Computed values

Hf3N (P6322); SevenNet-l3i5 (machine-learned potential); formation energy per atom -1.01 eV per atom
AlTa2ZrC2 (P63/mmc), Hf dopant on a Zr site (Hf_Zr), 1-in-8 replacement; GGA-PBEsol; ΔE_sub -0.09 eV
Al4GaAs3Sb2 (I-4m2); GGA-PBEsol (remark: without LO-TO splitting); highest Γ-point phonon frequency 362 cm-1
Sn2RhCa (001) surface (Cmcm), 3.7 Å thick; r²SCAN; surface energy γ 1.10 J m-2
AlTi3C (R-3m), Nb dopant on an Al site (Nb_Al), 1-in-7 replacement; r²SCAN; ΔE_sub 1.75 eV
YNaK2I6 (R3), S dopant on an I site (S_I) (site 2 of 2), 1-in-18 replacement; r²SCAN; M_tot per cell 1 μ_B; largest local magnetic moment (spin contribution) 0.635 μ_B
Pb4HgSe4Te (I4mm); r²SCAN; lattice parameter along the a axis 4.423 Å; unit-cell edge length c 30.44 Å; ρ 8.214 g/cm^3; mean nearest-neighbour distance 2.896 Å; avg. distance from Hg to its 6 NNs 3.030 Å
BeCu2Br4 (I-42m), (100) surface, 8.4 Å film; LDA; electron affinity χ 3.75 eV